Calculated properties

bixbyite In2O3 (Ia-3), magnesium substituting for indium complexed with nitrogen substituting for oxygen, charge +1, C1 symmetry, local vibrational mode: the 2nd highest of 2, in a phonon gap / HSE06 at r2SCAN's lattice (remark: its lab check passed, but had no case like this; may lie within the host's longitudinal optical band) / harmonic vibrational frequency: 270 cm^-1
the aqueous cleavage of the Ti-N bond of TiF3-NHTi(OH)3 (a cluster model of the oxidised surface of a nitride of Ti) by HF2⁻, 3 further explicit waters, etchant at 1 mol/L, a path on which the metal first binds the new group / B3LYP-D4/C-PCM (remark: this method missed its lab check; the metal has fewer neighbors than in many solids, so may react far more easily than its film; the metal may hold too few waters; ωB97M-V's barriers on metals are below measured ones; forms with a further bridge, which can be much lower, were left out) / rise in G at 25 °C evaluated between the same two points as the ωB97M-V barrier: 37.0 kJ mol⁻¹
α-cristobalite SiO2(101) with 4.9 Q3 silanols per nm², etch step (*NH)2(*O)SiF + HF(g) + NH3(g) → (*NH)(*O)SiF2···*NH2 + NH3(g) (HF adding across the Si-N back bond, with NH3 as the proton's relay; NH in place of two of the site's O neighbours), 1.63 nm² cell / ωB97M-V//r2SCAN+rVV10 with a CCSD(T) cluster correction (remark: r2SCAN+rVV10 missed its lab check on barriers; a higher saddle may lie on the way; the saddle covers only a later part of the step) / activation energy E_a, referenced to the adsorbed state: 0.60 eV / TS energy relative to separated reactants: -0.62 eV / maximum energy climb along the path through desorption, from any state to a later one: 0.77 eV
bare Si0.5Ge0.5(100), with buckled dimers (p(2×2)), intact adsorbed C2H4, coverage 0.82 per nm² / r2SCAN on r2SCAN+rVV10 geometries (remark: one random arrangement of the alloy) / adsorbate-induced VL shift vs. the surface before adsorption: -0.33 eV
4H-SiC, vanadium substituting for silicon complexed with a carbon vacancy, on the hexagonal site of C and the hexagonal site of Si, net spin 2 μB at charge +1 and 1 μB at charge 0 / r2SCAN (remark: the spin is unsure; this method missed its lab check) / (+1/0) donor level above the valence band: 1.06 eV / donor ionization energy (+1/0): 1.55 eV
threefold-coordinated Si atom bonded to two N and one O, close to the Si4O5N2/Si(001) interface, 1.9 Å into the amorphous Si4O5N2 from interface 1, total charge 0, reaction: Si• + H2S → Si-SH + H / HSE06 + transition-state theory with a kT/h prefactor (remark: one path at one site in one model; not checked against measurements) / order of magnitude, log10(k/s⁻¹), of the forward rate with zero-point vibrational energy correction at 125 °C: 7.1 / order of magnitude, log10(k/s⁻¹), of the forward rate with zero-point vibrational energy correction at 400 °C: 9.7
Cu(Me-amd) adsorbed on Al/Cu-terminated θ-CuAl2(101), Me-amd: N,N'-dimethylacetamidinate / optB88-vdW//rev-vdW-DF2 (remark: the same calculation in rev-vdW-DF2 missed its lab check) / adsorption energy (negative values indicate binding): -4.77 eV / formation energy w.r.t. Cu(s) + CH4(g) + NH3(g) + H2(g): 2.62 eV
Cl-terminated Si(111) with one Cl per top-layer Si atom, etch step (*Si)2SiCl2 + H(g) → (*Si)SiHCl2 + *Si• (H• breaking the Si-Si back bond; once the site has reacted with 1 Cl2), 1.15 nm² cell / HSE06-D3(BJ)//r2SCAN+rVV10 (remark: not checked against measurements; an adsorbed atom starts beneath the surface; includes the strain of a crowded layer) / initial-state adsorption energy E_ads (negative values indicate binding): -0.03 eV
a-InGaZnO4 (6.9 OH/nm²), band of the bend of OH bonded to two Zn (the lower in wavenumber of 2 such; one mode per cell) at the reacting site before the step O-H* + Si(OEt)4 → O-Si(OEt)3* + EtOH, 1.2 nm² cell / PBEsol (remark: such values missed their lab check in r2SCAN+rVV10; one small patch, and a learned potential made the glass; less sure, as it couples to atoms that were held) / harmonic frequency: 543 cm^-1
reaction Co(iPr-amd)2* + H* → Co(iPr-amd)* + HiPr-amd* on Co(0001), HiPr-amd: N,N'-diisopropylacetamidine, iPr-amd: N,N'-diisopropylacetamidinate / r2SCAN+rVV10//rev-vdW-DF2 (remark: the same calculation in rev-vdW-DF2 missed its lab check; its magnetic state may differ from rev-vdW-DF2's; a lower minimum lies just before the saddle; DFT didn't follow the whole path) / E_TS − E_IS, with the reactants adsorbed separately as the initial state: 1.07 eV
amorphous Si3N4 surface terminated with 4.3 NH2 and 4.3 NH per nm², etch step (*N)3Si(NH2) + HF(g) + HF(g) → (*N)3SiF + HF(g) + NH3(g) (HF replacing NH2, with a second HF as the proton's relay), at the Si that starts bonded to N at 1.72, N at 1.75, N at 1.77 and N at 1.77 Å, whose 1.72 Å bond breaks, 1.16 nm² cell / RPBE//r2SCAN+rVV10 (remark: r2SCAN+rVV10 missed its lab check on barriers; a higher saddle may lie on the way; its edge-sharing tetrahedra may be unusually reactive; one patch of a glass that a learned potential made; one site of one small amorphous model; the saddle covers only a later part of the step; the saddle covers only part of the step; the surface is metastable, as it has a lower form) / reverse activation barrier with respect to the adsorbed final state: 1.57 eV
thermal ALD of CoSi2 on Si-terminated CoSi2(111) from Co2(CO)8, then SiHCl3, then H2, doses: 10 Pa for 2 s then 100 Pa for 10 s then 100 Pa for 10 s, with 5 s purges / a mean-field microkinetic model on optB88-vdW//rev-vdW-DF2 (worse than guessing on published processes) (remark: this model missed its lab check; growth from the precursor alone may be false; the model has no sink for the precursor's carbon, so any that stays limits growth; self-limited growth, off the film's composition, with solid C favoured) / net Co growth per cycle at 300 °C: 3.3 atoms/nm² / net Si growth per cycle at 300 °C: 2.5 atoms/nm²